First-principles data

Calculations on a B-for-Ga substitution next to Be in an interstitial position in GaN with HSE06 hybrid DFT (remark: shallow levels aren't counted) yield a most positive stable charge state of 2 e and a minimum stable defect charge q of 0 e.